- bare monoclinic HfO2(-111), surface Hf atom (bonded to 6 O, and to F of the adsorbate; 0.9 Å below the adsorbate-free surface's top heavy atom) beside intact adsorbed ClF3, coverage 0.76 per nm²: PBEsol ΔSCF on r2SCAN+rVV10 geometries (remark: its lab check passed, but had no case like this; at best metastable, as a reacted form is lower; less sure for a transition metal in a compound) Hf 4f7/2 relative binding energy (substrate line set to zero) -0.04 eV